Crystal	Space group	Case	Theory	Remark	Result	expt.
wurtzite InSb	P63mc	(11-20) surface, 6.9 Å film	GGA-PBEsol	-	valence band maximum below the vacuum level 4.94 eV	InSb (F-43m): ionisation energy = 4.77 eV (photothreshold)
(11-20) Cd1 Mg1 Te2 surface	P3m1, trigonal	4.6 Å film	PBE0@PBE	-	electron affinity (EA) 2.60 eV	-
Pt4S4Se3Te	P1	-	rev-vdW-DF2	-	unit-cell parameter a 3.715 Å; b 6.433 Å; lattice parameter c 10.65 Å	-
Al2 Ga3 P5	Cm, monoclinic	-	TPSS	-	mh* (harmonic average over directions) 0.278 m_e	-
Ag2 Ga1 In1 Te4	I-4, tetragonal	-	LDA	-	mass per unit volume 6.205 g/cc; average nearest-neighbour interatomic distance 2.663 Å; unit-cell parameter a 6.277 Å; lattice parameter c 12.37 Å; In–neighbour distance averaged over the 4 closest atoms 2.783 Å; Ga–neighbour distance averaged over the 4 closest atoms 2.620 Å	-
Hf1 Se1 Si1	P4/nmm, tetragonal	neutral V_{Si} center, 24-atom cell	GGA-PBE	-	average outward displacement of the defect's nearest neighbors -0.003 Å; maximum host-atom displacement 0.058 Å	-
ThCl4	I41/amd	-	HSEsol	doubtful: the k-points may have missed a band edge, or a crossing of bands	calculated Eg 5.25 eV	-
(11-20) Mg1 O3 Si1 surface	R3c, rhombohedral	7.3 Å film	SevenNet-l3i5+D3(BJ) (machine-learned potential)	-	surface energy γ 1.47 J/m^2	-